Computed values

4H-carborundum, Be at the Si position neighboring B at the C position, 4H polytype, charge 0, spin 1/2, on the hexagonal site of Si and the quasi-cubic site of C, about Cs symmetry, nucleus: Si with 3 C at 1.87 to 1.90 Å and 1 B at 1.93 Å, 1.93 Å from the atom with the most spin | r²SCAN on HSE06 geometries (remark: this charge is never the stable one; probably depends on the cell's size; the isotropic part lacks core polarization) | ²⁹Si Fermi contact term: 10.2 MHz | axial component b of the ²⁹Si hyperfine tensor (A∥ = a + 2b): 0.37 MHz
elemental silicon (Si), vanadium interstitial neighboring Au on a lattice site, charge -1, spin 3/2, about C3v symmetry, nucleus: Si with 4 Si at 2.32 to 2.43 Å and 1 V at 2.49 Å, 2.49 Å from the atom with the most spin, mean of 3 alike | PBEsol on HSE06 geometries (remark: sensitive to the k-mesh; the isotropic part lacks core polarization) | ²⁹Si Fermi contact term: 7.04 MHz | axial component b of the ²⁹Si hyperfine tensor (A∥ = a + 2b): 0.88 MHz
alpha-quartz SiO2 (P3221), C on O's site next to interstitial K, charge +1, spin 1, about C1 symmetry, nucleus: Si with 3 O at 1.61 to 1.63 Å and 1 C at 1.82 Å, 1.82 Å from the atom with the most spin | r²SCAN on HSE06 geometries (remark: the isotropic part lacks core polarization) | ²⁹Si Fermi contact term: 38.5 MHz | axial component b of the ²⁹Si hyperfine tensor (A∥ = a + 2b): 1.84 MHz
zinc blende SiGe (F-43m), Cr at the Si position, an ordered alloy, charge 0, spin 1, about Td symmetry, nucleus: Si with 4 Ge at 2.40 Å, 6.79 Å from the atom with the most spin, mean of 12 alike | r²SCAN on HSE06 geometries (remark: may be spin-contaminated; the isotropic part lacks core polarization) | ²⁹Si Fermi contact term: -0.76 MHz | axial component b of the ²⁹Si hyperfine tensor (A∥ = a + 2b): 0.07 MHz